Calculated properties

compound  symmetry  functional  shear modulus [GPa]  Young's modulus [GPa]
Bi2ZnSr  I4/mmm  DFT-PBEsol  19  48